Computed values

When BaSrTiSnO6 [F-43m] is calculated with r2SCAN meta-GGA (remark: doubtful: it includes the strain energy of another functional's geometry), the alloy formation enthalpy from the Fm-3m parent compounds Ba2TiSnO6 and Sr2TiSnO6 is 6.688 meV per atom.